First-principles data

monoclinic hafnium(IV) oxide, Br substitutional on O, on the O site with 3 Hf neighbours at a mean 2.08 Å, net spin 1 μB at charge 0 and 0 μB at charge -1; HISS (remark: such barriers missed their lab check, and real ones can be far lower); classical barrier for electron capture at charge state 0 (configuration-coordinate diagram) 0.06 eV; ΔE_b for e⁻ capture (Marcus), initial charge state 0 0.07 eV
β-Si3N4 (space group P63/m), interstitial Fe, net spin 2 μB at charge 0 and 3 μB at charge -1, in a metastable form at charge 0; DD-r2SCAN (remark: a lower electronic state was found; from an extrapolated curve; such barriers missed their lab check, and real ones can be far lower); classical h⁺ capture barrier (CCD curve crossing, q_initial = -1) 2.26 eV
α-quartz silicon(IV) oxide (space group P3221, no. 154), vanadium substitutional on Si, net spin 1 μB at charge 0 and 2 μB at charge -1; DFT-r2SCAN (remark: from an extrapolated curve; such barriers missed their lab check, and real ones can be far lower); classical h⁺ capture barrier (CCD curve crossing, q_initial = -1) 2.45 eV